Simulation summary

- Sr<sub>2</sub>SbCl (I4<sub>1</sub>/amd, no. 141): r²SCAN+rVV10 electron band mass 0.40 m₀
- RuOsP4 (P2/m): r2SCAN meta-GGA electron band mass 0.78 m₀
- AgIBr (P-1, no. 2): r²SCAN+rVV10 electron band mass 0.47 m₀
- MgSe (Pmmn, no. 59): r²SCAN+rVV10 electron band mass 0.24 m₀
- wurtz-stannite Cu<sub>2</sub>MgSiSe<sub>4</sub>: r2SCAN meta-GGA electron band mass 0.19 m₀
- LuAlO<sub>3</sub> (Cmcm, no. 63): r2SCAN meta-GGA electron band mass 0.40 m₀
- C18H20N2S2 (P-1): r²SCAN+rVV10 electron band mass 6.00 m₀
- Bi<sub>2</sub>InO<sub>4</sub>Br (P4/mmm, no. 123): r2SCAN meta-GGA electron band mass 0.27 m₀
- BaCaSe<sub>2</sub> (R3m, no. 160): r²SCAN+rVV10 electron band mass 0.60 m₀
- Tl<sub>3</sub>PbCu<sub>2</sub>F<sub>9</sub> (C2/m, no. 12): r2SCAN meta-GGA electron band mass 22.00 m₀
- Cs<sub>2</sub>NpPu<sub>2</sub>S<sub>6</sub> (C2/m, no. 12): r²SCAN+rVV10 electron band mass 3.10 m₀
- Cs<sub>2</sub>PdAt<sub>2</sub>Cl<sub>4</sub> (I4/mmm, no. 139): r²SCAN+rVV10 electron band mass 0.23 m₀
- BaSrO2 (P4/mmm): r2SCAN meta-GGA electron band mass 0.52 m₀
- BiScIn2S6 (P21/m): r²SCAN+rVV10 electron band mass 0.78 m₀
- LiUCl<sub>4</sub> (I4<sub>1</sub>/a, no. 88): r²SCAN+U electron band mass 26.00 m₀
- CsIrPbH<sub>6</sub> (P3m1, no. 156): r2SCAN meta-GGA electron band mass 0.97 m₀